When a Si dangling bond (backed by three Si, a centre of the Pb family) near the interface of SiO₂ on a Si(001) substrate (1.0 angstroms inside the silicon from interface 1) is calculated with HISS (remark: one site in one model; shallow levels aren't counted), the stable charge with the Fermi level at the VBM of Si is 0.00 e and the stable charge with the Fermi level at the CBM of Si is -1 e. We ran DFT-HSE06 on H_i near the interfaces of the HfO₂/SiO₂/Si(001) stack (6.5 Å into the Si from interface 1, the upper (001) face of Si against SiO₂, bonded to 2 Si at charge +1, bonded to 1 Si at charge -1) (remark: one site in one model; shallow levels aren't counted; its depth differs with its charge) and found that its stable charge with the Fermi level at the VBM of Si is 1 e and its stable charge with the Fermi level at the CBM of Si is -1 e.